DFT results

SrCaHfZrO6 [F-43m], at 6 GPa | r²SCAN | CBM effective mass 0.50 mₑ
monoclinic ordered Sn0.5GeSi1.5N4 [C2] | r²SCAN | CBM effective mass 0.31 mₑ
rhombohedral YLu2AlN4 [R3m] | optB86b-vdW (remark: doubtful: the gap is so narrow that the bands may be inverted) | CBM effective mass 0.21 mₑ
orthorhombic ordered AlP0.25As0.75 [Amm2] | PBEsol+SOC | CBM effective mass 0.30 mₑ
trigonal ordered SnS1.25Se0.75 [P3m1], +3% biaxial strain in (0001), no Poisson relaxation | LDA | CBM effective mass 0.34 mₑ
Na4AuCuP2 [C2/m], +3% biaxial strain in the (100) plane | GGA-PBE | CBM effective mass 0.20 mₑ
hexagonal ordered W0.75Mo0.25S2 [P-6m2], at 1.5 GPa | GFN1-xTB (tight binding) | CBM effective mass 0.92 mₑ
monoclinic Na2TaO3 [C2/m] | r²SCAN | CBM effective mass 2.15 mₑ
tetragonal Bi2VSbO8 [I-4], lattice parameters set to Bi2VAsO8 values | GGA-PBE (remark: doubtful) | CBM effective mass 2.40 mₑ
rhombohedral LiAgTa2O6 [R3], (0001) biaxial strain, ε = -1.5% | GGA-PBEsol | CBM effective mass 0.91 mₑ
RbCdF3 [Pm-3m], -0.75% biaxial strain in the (110) plane | WC | CBM effective mass 0.42 mₑ
Zr2Br5Cl3 [P1] | PBE+D3(BJ) (remark: doubtful) | CBM effective mass 3.41 mₑ
Cs3Sb [Fm-3m], at 2 GPa | GGA-PBE | CBM effective mass 0.35 mₑ
trigonal ordered Ga0.75Al0.25As [P3m1] | GLLB-SC | CBM effective mass 0.10 mₑ
monoclinic SnGe6SeTe6 [Cm], uniaxial [100] strain of +4.5% | GGA-PBEsol (remark: doubtful: the gap is so narrow that the bands may be inverted) | CBM effective mass 0.23 mₑ
CsSbP2O8 [P-3], +0.8% uniaxial strain along [0001] | optB88-vdW | CBM effective mass 1.13 mₑ
orthorhombic Ga2AlP3 [Cmc21], +2.4% biaxial strain in (100), no Poisson relaxation | revPBE | CBM effective mass 0.35 mₑ
rhombohedral CdPTe3 [R-3] | rev-vdW-DF2 | CBM effective mass 0.15 mₑ
rhombohedral Rb2TeCl3Br3 [R3m] | r2SCAN+rVV10 (remark: doubtful) | CBM effective mass 0.47 mₑ
tetragonal BaPbZr2O6 [P4/mmm], uniaxial [110] strain of -3% | GGA-PBE | CBM effective mass 0.46 mₑ
tetragonal Ba2ZrSnO6 [P4/mmm] | GGA-PBE | CBM effective mass 0.30 mₑ
RbH8GaN4 [P4/n] | GGA-PBE | CBM effective mass 0.41 mₑ
orthorhombic Cd2ZnSeTe2 [Imm2], [010]–[001] shear strain: +6.75% | LDA | CBM effective mass 0.06 mₑ
monoclinic InGaAlN3 [Cm] | GGA-PBE | CBM effective mass 0.15 mₑ